Simulation summary

Crystal, Symmetry, System, Theory, Remark, Result
Cu2O, Pn-3m, "interstitial Ag, with the pure elements as reservoirs", rev-vdW-DF2 with HSE06 band edges, a lower state may be missing; not checked against measurements, "formation energy ΔEf with the Fermi level at the center of the bandgap 2.51 eV; energetically most favorable charge state, Fermi level halfway between VBM and CBM 1 e"
cubic In4AsP3, "P-43m, No. 215", "Li_i defect, an ordered alloy, with the pure elements as reservoirs", HSE06, a lower state may be missing; not checked against measurements, "formation energy ΔEf with the Fermi level at the center of the bandgap -0.95 eV; energetically most favorable charge state, Fermi level halfway between VBM and CBM 1 e; energy of formation for net charge +1 with the electron chemical potential at the VBM -1.52 eV"
tetragonal Al2SbAs, "P-4m2, No. 115", "P_As defect, an ordered alloy, with the pure elements as reservoirs", rev-vdW-DF2 with HSE06 band edges, not checked against measurements, "formation energy ΔEf with the Fermi level at the center of the bandgap -0.17 eV; energetically most favorable charge state, Fermi level halfway between VBM and CBM 0.00 e"
tetragonal InAlP2, "P-4m2, No. 115", "Ge_P defect, with the pure elements as reservoirs", HSE06, not checked against measurements, "formation energy ΔEf with the Fermi level at the center of the bandgap 1.71 eV; energetically most favorable charge state, Fermi level halfway between VBM and CBM -1 e; energy of formation for net charge +1 with the electron chemical potential at the VBM 1.94 eV; energy of formation for net charge 0 with the electron chemical potential at the VBM 2.19 eV; energy of formation for net charge -1 with the electron chemical potential at the VBM 2.84 eV"
orthorhombic Sb2Se3, -, "Cr_i defect, with the pure elements as reservoirs", HSE06, a lower state may be missing; a hybrid suits this metal reservoir poorly; not checked against measurements, "formation energy ΔEf with the Fermi level at the center of the bandgap -0.47 eV; energetically most favorable charge state, Fermi level halfway between VBM and CBM 2 e; energy of formation for net charge +3 with the electron chemical potential at the VBM -2.55 eV; energy of formation for net charge +2 with the electron chemical potential at the VBM -1.91 eV; energy of formation for net charge 0 with the electron chemical potential at the VBM 0.43 eV; energy of formation for net charge -1 with the electron chemical potential at the VBM 1.68 eV"
3R-MoS2, "R3m, No. 160", "Sc_Mo defect, with the pure elements as reservoirs", r2SCAN+rVV10 with HSE06 band edges, not checked against measurements, "formation energy ΔEf with the Fermi level at the center of the bandgap -0.34 eV; energetically most favorable charge state, Fermi level halfway between VBM and CBM -1 e"
cubic InAl3P4, "P-43m, No. 215", "Ca_In defect, an ordered alloy, with the pure elements as reservoirs", r2SCAN with HSE06 band edges, not checked against measurements, "formation energy ΔEf with the Fermi level at the center of the bandgap 0.14 eV; energetically most favorable charge state, Fermi level halfway between VBM and CBM -1 e"
Aurivillius-phase SrBi2Ta2O9, Cmc21, "interstitial Mg, with the pure elements as reservoirs", r2SCAN with HSE06 band edges, a lower state may be missing; not checked against measurements, "formation energy ΔEf with the Fermi level at the center of the bandgap -3.01 eV; energetically most favorable charge state, Fermi level halfway between VBM and CBM 2 e"
ferroelectric LiTaO3, R3c, "Ba on Li's site, with the pure elements as reservoirs", rev-vdW-DF2 with HSE06 band edges, not converged with the cell's size; not checked against measurements, "formation energy ΔEf with the Fermi level at the center of the bandgap 0.13 eV; energetically most favorable charge state, Fermi level halfway between VBM and CBM 1 e"
paraguanajuatite (Bi2Se3), -, "Cr_i defect, with the pure elements as reservoirs", r2SCAN+rVV10 with HSE06 band edges, a lower state may be missing; not checked against measurements, "formation energy ΔEf with the Fermi level at the center of the bandgap -0.41 eV; energetically most favorable charge state, Fermi level halfway between VBM and CBM 2 e"
cubic Mg3CdTe4, "P-43m, No. 215", "La_Cd defect, an ordered alloy, with the pure elements as reservoirs", HSE06, a lower state may be missing; a hybrid suits this metal reservoir poorly; not checked against measurements, "formation energy ΔEf with the Fermi level at the center of the bandgap -1.65 eV; energetically most favorable charge state, Fermi level halfway between VBM and CBM 1 e; energy of formation for net charge +1 with the electron chemical potential at the VBM -3.02 eV"
orthorhombic Si2CN4, "Aea2, No. 41", "Cd_Si defect, with the pure elements as reservoirs", rev-vdW-DF2 with HSE06 band edges, not converged with the cell's size; not checked against measurements, "formation energy ΔEf with the Fermi level at the center of the bandgap 4.82 eV; energetically most favorable charge state, Fermi level halfway between VBM and CBM -2 e"
cubic InAl3As4, "P-43m, No. 215", "Ti_i defect, an ordered alloy, with the pure elements as reservoirs", r2SCAN with HSE06 band edges, a lower state may be missing; not checked against measurements, "formation energy ΔEf with the Fermi level at the center of the bandgap 1.38 eV; energetically most favorable charge state, Fermi level halfway between VBM and CBM 1 e"
cubic Ga3AlP4, "P-43m, No. 215", "vanadium substitutional on gallium, an ordered alloy, with the pure elements as reservoirs", r2SCAN with HSE06 band edges, not checked against measurements, "formation energy ΔEf with the Fermi level at the center of the bandgap 0.73 eV; energetically most favorable charge state, Fermi level halfway between VBM and CBM 0.00 e"
triclinic Ge4Se3S, "P-1, No. 2", "Au_i defect, an ordered alloy, with the pure elements as reservoirs", HSE06, a lower state may be missing; not checked against measurements, "formation energy ΔEf with the Fermi level at the center of the bandgap 1.27 eV; energetically most favorable charge state, Fermi level halfway between VBM and CBM 1 e; energy of formation for net charge +1 with the electron chemical potential at the VBM 0.54 eV"
zircon-type HfSiO4, -, "Sc_Si defect, with the pure elements as reservoirs", r2SCAN with HSE06 band edges, not converged with the cell's size; not checked against measurements, "formation energy ΔEf with the Fermi level at the center of the bandgap 1.01 eV; energetically most favorable charge state, Fermi level halfway between VBM and CBM -1 e"